Calculated properties

| compound | space group | case | theory | result |
|---|---|---|---|---|
| Bi2Si2O7 | Fd-3m | - | DFT-HSE06 | calculated least direct gap 4.57 eV; calculated band gap with spin-orbit coupling 3.36 eV; density 8.16 g/cm³; energy above competing phases 355 meV/atom |
| tantalum niobium oxide TaNbO4 | Cmmm | - | DFT-r2SCAN | magnetic moment 0.00 μB per atom |
| intermetallic SrSn2Bi | P4/mmm | - | DFT-r2SCAN | formation energy -0.39 eV per atom |
| magnesium cadmium selenide MgCdSe4 | P21/c | temperature: 600, bands: hse06, carriers: holes, doping: 19 | AMSET without the carriers' screening of phonons (r²SCAN's bands fitted to HSE06's, with spin-orbit coupling) | mobility of holes at 600 K by AMSET 18 cm²/(V s); mobility of holes at 600 K by AMSET along the second-best axis 19 cm²/(V s); share of polar phonons in the pure crystal's scattering of holes at 600 K 99 %; rate at which polar phonons scatter holes in the pure crystal at 600 K 179.3 per ps; mobility with 10¹⁹ holes per cm³ at 600 K by AMSET 16 cm²/(V s); conductivity with 10¹⁹ holes per cm³ at 600 K by AMSET 26 S/cm |
| BaMo3S3 | P63/m | - | DFT-r2SCAN | shear modulus 34 GPa; Young's modulus 88 GPa |
| platinum hafnium oxide Pt2HfO6 | P-31m | - | DFT-r2SCAN | lattice thermal conductivity in its best direction at 300 K by the Boltzmann equation in r2SCAN 35.24 W/(m K); ratio of the lattice thermal conductivity to the linear expansion at 300 K in r2SCAN 8.11 MW/m |
| CuGeO3 | P21/c | - | Boltzmann equation in r²SCAN+U | share of the lattice thermal conductivity that is tunnelling between modes at 300 K by the Boltzmann equation in r2SCAN+U 4.00 %; mean width of the phonons, as a share of their frequency, at 300 K by the Boltzmann equation in r2SCAN+U 1.20 % |
| strontium magnesium molybdenum oxide SrMgMo3O8 | P63mc | - | r²SCAN+U | density 4.81 g/cm³; energy above competing phases 228 meV/atom |
| strontium yttrium oxide Sr3YO4 | I-43m | - | r²SCAN+rVV10 | magnetic moment 0.00 μB per atom |
| Hf3TiO8 | P-1 | (11-2) surface | DFT-r2SCAN | surface energy 1.26 J/m² |
| Al3AgAs2Se2 | P-4m2 | - | DFT-HSE06 | lattice thermal conductivity along a at 300 K by the Boltzmann equation in HSE06 4.17 W/(m K); lattice thermal conductivity along b at 300 K by the Boltzmann equation in HSE06 4.17 W/(m K); lattice thermal conductivity along c at 300 K by the Boltzmann equation in HSE06 1.33 W/(m K); free path beyond which half of the heat is carried at 300 K by the Boltzmann equation in HSE06 17.5 nm; mean lattice thermal conductivity with one isotope of each element at 300 K by the Boltzmann equation in HSE06 3.25 W/(m K); share of the heat-carrying phonons' scattering that is by four-phonon collisions at 300 K by the Boltzmann equation in HSE06 21.0 % |
| Tl2In | P21/m | - | optB86b-vdW | magnetic moment 0.00 μB per atom |
| TeSe2 | R-3m | - | r²SCAN+rVV10 | bulk modulus 30 GPa |
| MgK2SiO4 | Pca21 | - | DFT-HSE06 | calculated band gap 5.99 eV |
| SnRe2O6 | P42/mnm | no spin | DFT-r2SCAN | density 9.59 g/cm³; cohesive energy 5.37 eV/atom; states at Fermi level 0.188 per eV per atom |
| hafnium titanium oxide HfTiO4 | Cmmm | - | r²SCAN+U | magnetic moment 0.00 μB per atom |
| potassium indium germanide K4In4Ge19 | P-43n | (110) facet | DFT-r2SCAN | surface energy 0.73 J/m² |
| LiCrTe2O6 | I-42d | - | r²SCAN+U | shear modulus 27 GPa; Young's modulus 67 GPa |
| rock-salt PbTe | - | - | r²SCAN's bands fitted to HSE06's (with spin-orbit coupling) | band gap of the bands used, in HSE06 with spin-orbit coupling 0.20 eV |
| strontium scandium antimonide SrScSb2 | P21/c | - | a learned potential, on a structure that the potential relaxed and DFT didn't | volume by a learned potential, on a structure that it relaxed and DFT didn't 30.78 Å³ per atom; formation energy by a learned potential, on a structure that it relaxed and DFT didn't -1.005 eV per atom; energy above rivals by a learned potential, on a structure that it relaxed and DFT didn't 88 meV per atom |
| MnSb2O4 | P42/mbc | temperature: 300 | Boltzmann equation in PET-OMat, on a structure that the potential relaxed and DFT didn't | mean lattice thermal conductivity at 300 K by the Boltzmann equation in a learned potential 1.53 W/(m K); lattice thermal conductivity in its best direction at 300 K by the Boltzmann equation in a learned potential 1.87 W/(m K); lattice thermal conductivity in its worst direction at 300 K by the Boltzmann equation in a learned potential 1.36 W/(m K); ratio of the best direction's lattice thermal conductivity to the worst's at 300 K by the Boltzmann equation in a learned potential 1.37; mean lattice thermal conductivity with one isotope of each element at 300 K by the Boltzmann equation in a learned potential 1.53 W/(m K); mean width of the phonons, as a share of their frequency, at 300 K by the Boltzmann equation in a learned potential 3.90 % |
| barium lead aluminum oxide BaPbAl4O8 | Pm | - | a fit to the RPA's screening (on r²SCAN's bands) | inverse range of the screening 1.32 Å⁻¹ |
| BAs | P42/mnm | carriers: holes | PBEsol, with HSE06's band energies | hole mobility from full matrix elements, along the best axis 5300 cm²/(V s); hole mobility in the basal plane, where the crystal is tetragonal, trigonal or hexagonal 5300 cm²/(V s); hole mobility along c, where the crystal is tetragonal, trigonal or hexagonal 2200 cm²/(V s); weighted hole mobility, the mobility times the density-of-states mass to the power 3/2 930 cm²/(V s); momentum relaxation time of holes 940 fs; size of the Seebeck coefficient with 10¹⁸ holes per cm³, by that model 290 μV/K |
| barium yttrium gallium telluride BaY4Ga2Te4 | P63/mmc | - | DFT-r2SCAN | bulk modulus 59 GPa |